{"compound": "AgMoO2(PO4)", "space_group": "P21/c", "system": "Cd on Ag's site, site 4e at 0.37 0.7 0.86", "method": "r²SCAN with HSE06 band edges", "remark": "further charges may be stable", "trap level Et − Ev (0/+) [eV]": 2.29, "donor ionization energy (0/+) [eV]": 1.06}
{"compound": "Zr5GaSn3", "space_group": "P63/mcm", "system": "neutral Ga vacancy, Ga-rich", "method": "r2SCAN meta-GGA", "energy of formation [eV]": 1.68}
{"compound": "MoS2", "system": "Ar migration by the interstitial mechanism, bulk 2H, charge 0", "method": "CCSD(T) embedded in RPA+", "remark": "r2SCAN's barrier changed by -0.35 eV from the smaller supercell to the larger, so it may not be converged in the cell's size; r2SCAN's value in the smaller cell, where this and the later corrections are taken, differs from the larger cell's by 0.34 eV; The program warned of gap_may_close; this method missed its lab check", "E_mig (within the (0 0 1) plane) [eV]": 1.48}
{"compound": "icosahedral boron arsenide (B₆As)", "system": "(10-11)-oriented surface, outermost layer As, subsurface B, from the bulk band edges", "method": "HSE06 hybrid DFT", "valence band maximum below the vacuum level [eV]": 7.02}
{"compound": "SnRu₂Sc₃(001) slab", "space_group": "No. 123", "system": "outermost layer Sc, subsurface Ru", "method": "r2SCAN meta-GGA", "work function [eV]": 3.05}
{"compound": "Li3AlN2", "space_group": "Ia-3", "system": "interstitial H, in the growth that favours it most", "method": "r²SCAN with HSE06 band edges", "remark": "further charges may be stable", "E_f(q = +1, EF = E_VBM) [eV]": -0.63, "E_f(q = -1, EF = E_VBM) [eV]": 5.07}
{"compound": "AlCr₂VB₄(001) slab", "space_group": "No. 47", "system": "outermost layer a half layer of Al, subsurface Cr", "method": "r2SCAN meta-GGA", "azimuthally averaged tensile surface stress [N/m]": 0.8}
{"compound": "Cd4Te3S", "space_group": "Pmm2", "system": "Te on S's site, in the growth that favours it most", "method": "r²SCAN+rVV10 with HSE06 band edges", "remark": "Its formation energy is below zero at every Fermi level, so either the crystal takes up this defect in bulk, or a competing phase that would limit it isn't listed", "energy of defect formation with the Fermi level at the gap centre [eV]": -0.13}
{"compound": "InGaZnO4", "space_group": "P2/m", "system": "Sn on In's site next to Zn on Ga's site, an ordered alloy", "method": "HSE06 hybrid DFT", "remark": "shallow levels aren't counted", "highest stable charge state [e]": 1, "minimum stable defect charge q [e]": 0}
{"compound": "Ba2Cu2O5", "space_group": "Pna21", "system": "(011) surface, ending in Ba over O, from the bulk band edges", "method": "HSE06 hybrid DFT", "electron affinity (EA) [eV]": 1.93}
{"compound": "Ti3Te2", "space_group": "I4/mmm", "method": "r²SCAN+rVV10", "net magnetization [Bohr magnetons per atom]": 0.00}
{"compound": "InGaS3", "space_group": "Cmc21", "system": "Mg on Ga's site", "method": "r²SCAN+rVV10 with HSE06 band edges", "remark": "further charges may be stable", "E_ZPL (electron capture, initial charge 0) [eV]": 2.16, "Franck–Condon shift for electron capture at charge 0 [eV]": 0.52, "average vibrational quantum for electron capture by a centre of charge 0 [meV]": 27, "lower-bound estimate of the Huang–Rhys parameter S for electron trapping in charge state 0": 19.5, "classical barrier for nonradiative electron capture in the 0 charge state [eV]": 1.31, "photoluminescence peak energy for radiative recombination of a conduction-band electron with the defect in charge state 0 [eV]": 1.64}